Computed values

BaIr3B2 in P6/mmm by DFT (PBEsol) -> density of states within about 0.2 eV of the Fermi level 0.201 states/eV per atom
strontium calcium platinum germanide (SrCaPt2Ge6) in No. 38, lattice fixed to that of BaSrPt2Ge6 by r2SCAN meta-GGA -> density of states within about 0.2 eV of the Fermi level 0.315 states/eV per atom
NbRu2 intermetallic in No. 194, lattice fixed to that of MoRu2 by HSE06 hybrid DFT -> density of states within about 0.2 eV of the Fermi level 0.685 states/eV per atom
Nb3Ru in P4/mmm by DFT (PBEsol) -> density of states within about 0.2 eV of the Fermi level 0.684 states/eV per atom, mean Fermi velocity 4.500 10⁵ m/s, shear modulus (Hill average) 74.60 GPa, Young's modulus (Hill average) 201.2 GPa, elastic constant C11 317.6 GPa, elastic constant C12 204.9 GPa
TiNiGa intermetallic in No. 189, biaxial ε_∥ = -0.5%, (10-10) plane by r2SCAN meta-GGA -> density of states within about 0.2 eV of the Fermi level 0.602 states/eV per atom, energy relative to the unstrained cell 0.518 meV/atom, mean in-plane stress, positive in tension -1.390 GPa
La5Ag in P4/mmm, +3% biaxial strain in the (110) plane, other dimensions held by HSE12s -> density of states within about 0.2 eV of the Fermi level 1.470 states/eV per atom, energy relative to the unstrained cell 11.83 meV/atom, mean in-plane stress, positive in tension 1.683 GPa
Ti3AuRh2 in P4/mmm by HISS -> density of states within about 0.2 eV of the Fermi level 0.324 states/eV per atom, spin polarisation near the Fermi level 17.78 %, largest spin moment on one atom 1.140 μB
ScZnAg2 in P4mm, on the lattice of ScAuAg2 by DFT (PBEsol) -> density of states within about 0.2 eV of the Fermi level 0.645 states/eV per atom, mean Fermi velocity 3.925 10⁵ m/s, Drude plasma energy (mean over directions) 4.633 eV, Drude plasma energy (in the basal plane) 4.499 eV, Drude plasma energy (along c) 4.891 eV, resistivity times mean free path, ρλ (mean over directions) 11.44 10⁻¹⁶ Ω m²